Computed values

formula	symmetry	method	E_form [eV per atom]
Al4Pt2Ho3	P-6, #174	DFT-PBEsol	-0.93